## Mg2CdZnO4 (space group Amm2, orthorhombic)
MACE-MPA-0 (machine-learned potential) results
formation energy: -2.02 eV per atom

## Hf4ZrSe10 (space group C2/m, monoclinic)
r2SCAN+D3(BJ) results
remark: doubtful
electron effective mass: 0.51 electron masses